Simulation summary

## Ag$_{4}$SiO$_{4}$ in P4$_{2}$/n
DFT (r2SCAN) results
total magnetic moment per atom: 0.00 μB/atom